First-principles data

mBJ gives Cd₃Zn₂S₃Se₂ in #160 (-3% uniaxial strain along [1-100]) an electron effective mass of 0.22 m_e. PBEsol+D3 gives In2GaAlO6 in P-6m2 an electron effective mass of 0.23 m_e. PBE+D3(BJ) gives WMo₃S₃Se₅ in #156 (+3% shear strain between [0001] and [1-100]) (remark: doubtful: the gap is so narrow that the bands may be inverted) an electron effective mass of 0.63 m_e. DFT-PBEsol predicts that Zn2SeTe in P3m1 has an electron effective mass of 0.10 m_e. DFT-PBE predicts that Ca₂ZrTiO₆ in #25 (remark: doubtful) has an electron effective mass of 1.03 m_e. DFT-PBE predicts that HfZrNi₂Sn₂ in #160 (+1% uniaxial strain along [0001]) has an electron effective mass of 0.51 m_e. PBE+D3(BJ) predicts that ordered In₀.₅Al₁.₅O₃ in #8 (+1% biaxial strain in the (001) plane) has an electron effective mass of 0.33 m_e. DFT-r2SCAN gives HfSnS₄ in #164 (-0.8% uniaxial strain along [11-20]) (remark: doubtful) an electron effective mass of 0.47 m_e. DFT-PBE gives orthorhombic CaHfO₃ in #62 (+0.5% biaxial strain in the (100) plane) an electron effective mass of 0.82 m_e. DFT-PBEsol predicts that rhombohedral BiAlO₃ in #161 (-1.2% uniaxial strain along [0001]) has an electron effective mass of 0.41 m_e. DFT-PBE gives BaPbZr2O6 in Pmm2 (+0.8% uniaxial strain along [001]) an electron effective mass of 0.68 m_e. DFT-r2SCAN predicts that ordered Al₀.₅In₀.₅N in #8 (+0.75% biaxial strain in the (001) plane) has an electron effective mass of 0.18 m_e. DFT-PBE gives Sr₆SiGeO₂ in #51 (remark: doubtful: the gap is so narrow that the bands may be inverted) an electron effective mass of 0.10 m_e. DFT-r2SCAN gives hexagonal CdSe an electron effective mass of 0.10 m_e. In the lab, CdSe (P63mc) shows an electron mass of 0.13 m_e (mean value). TASK predicts that ordered Ga₀.₂₅Al₀.₇₅N in #115 has an electron effective mass of 0.36 m_e. DFT-PBE gives BaSrTi2O6 in P4/mmm (+1% uniaxial strain along [001]) an electron effective mass of 0.60 m_e. DFT (LDA) gives KLaTi₂O₆ in #123 (+1% biaxial strain in the (001) plane) (remark: doubtful) an electron effective mass of 0.58 m_e. rev-vdW-DF2 gives AlBN2 in Pmm2 an electron effective mass of 0.48 m_e. DFT-r2SCAN gives olivine Mg₂SiO₄ (+1.5% uniaxial strain along [100], other dimensions held) an electron effective mass of 0.42 m_e. DFT-PBE predicts that a free-standing 2D crystal of HfZrSiGeTe₈ (+2% uniaxial strain along a shortest lattice vector) has an electron effective mass of 0.37 m_e. DFT-PBEsol predicts that LiScO2 in R-3m (remark: doubtful) has an electron effective mass of 0.96 m_e. DFT-r2SCAN gives GaBO₂S in #46 an electron effective mass of 0.37 m_e. DFT-PBEsol gives TiO₂ (anatase) an electron effective mass of 0.57 m_e. Experimentally, it has an electron mass of 1 m_e (anatase, smallest effective mass, slightly oxygen-deficient). DFT-PBE gives Zn₂Ga₃AlO₈ in #166 an electron effective mass of 0.27 m_e. vdW-DF gives La₃AlO₆ in #6 (remark: doubtful) an electron effective mass of 1.08 m_e. DFT-PBEsol gives a free-standing 2D crystal of Sb₂S₃ (+1.5% biaxial strain in its plane) an electron effective mass of 0.21 m_e. DFT-r2SCAN gives Sr₃Hf₂SnO₉ in #123 (+3.6% shear strain between [110] and [001]) an electron effective mass of 0.43 m_e. DFT-r2SCAN predicts that BaSrHfTiO₆ in #8 has an electron effective mass of 0.69 m_e. AM05 gives YIn₂AlO₆ in #146 (-0.8% uniaxial strain along [0001]) an electron effective mass of 0.31 m_e. DFT-r2SCAN predicts that Sc₄Ga₃N₇ in #12 has an electron effective mass of 0.47 m_e. PBE+U gives PbFe2TiO6 in R3 (remark: doubtful) an electron effective mass of 9.11 m_e. DFT-PBE gives SrPbZr₂O₆ in #25 (-0.8% biaxial strain in the (010) plane) (remark: doubtful) an electron effective mass of 1.23 m_e.